- Ga₂CuTe₄ (I-42m, #121): PET-OMAD-S (machine-learned potential) elastic constant C44 23.40 GPa, Poisson's ratio (Hill average) 0.312, longitudinal speed of sound in a polycrystal 3.040 km/s, transverse speed of sound in a polycrystal 1.588 km/s, elastic Debye temperature 174.0 K
- NiIr₂Ti₃Si₃ (P-62m, #189): MACE-MPA-0 (machine-learned potential) elastic constant C44 82.64 GPa, highest zone-centre vibration of the computed cell 319.8 cm⁻¹, Poisson's ratio (Hill average) 0.317, longitudinal speed of sound in a polycrystal 5.539 km/s, transverse speed of sound in a polycrystal 2.868 km/s, elastic Debye temperature 396.7 K
- Ga₂Zr₂Ti (P4/mbm, #127): PET-OMat-S (machine-learned potential) elastic constant C44 93.59 GPa, highest zone-centre vibration of the computed cell 262.0 cm⁻¹, Poisson's ratio (Hill average) 0.260, longitudinal speed of sound in a polycrystal 5.499 km/s, transverse speed of sound in a polycrystal 3.130 km/s, elastic Debye temperature 387.4 K
- IrPd (Fddd): PET-OMat-S (machine-learned potential) elastic constant C44 113.0 GPa, Poisson's ratio (Hill average) 0.325, longitudinal speed of sound in a polycrystal 4.806 km/s, transverse speed of sound in a polycrystal 2.447 km/s, elastic Debye temperature 333.0 K
- HgLi₂Br₄ (I-4, #82): PBEsol0 elastic constant C44 7.67 GPa, Poisson's ratio (Hill average) 0.314, longitudinal speed of sound in a polycrystal 2.102 km/s, transverse speed of sound in a polycrystal 1.095 km/s, elastic Debye temperature 119.7 K
- Nb2Mo6CN7 (P3m1): PET-OMat-S (machine-learned potential) elastic constant C44 235.6 GPa, Poisson's ratio (Hill average) 0.236
- NbNiP₂ (P6₃/mmc, #194): PET-OMat-S (machine-learned potential) elastic constant C44 122.3 GPa, Poisson's ratio (Hill average) 0.249, longitudinal speed of sound in a polycrystal 6.961 km/s, transverse speed of sound in a polycrystal 4.023 km/s, elastic Debye temperature 548.7 K
- Pd₂Sc₂Ca (P4/mbm, #127): GGA-PBEsol elastic constant C44 23.66 GPa, Poisson's ratio (Hill average) 0.385, longitudinal speed of sound in a polycrystal 4.323 km/s, transverse speed of sound in a polycrystal 1.870 km/s, elastic Debye temperature 229.8 K